r2SCAN meta-GGA predicts that an O atom (bonded to 2 In and 2 Zn; 3.48 Å from the defect) at an O vacancy holding one H (charge +1; as H on metal; the missing O was bonded to 1 In, 2 Ga and 1 Zn; nearest metals Ga at 2.0 Å, Ga at 2.0 Å, Zn at 2.1 Å, In at 2.4 Å and Zn at 3.7 Å) in low-density a-InGaZnO<sub>4</sub> (ρ = 5.24 g/cm³) (remark: such values missed their lab check; a learned potential made the glass; the structure isn't a minimum in HSE06) has a ¹⁷O quadrupole coupling constant (C_Q) of -3.61 MHz and a quadrupolar asymmetry of 0.69.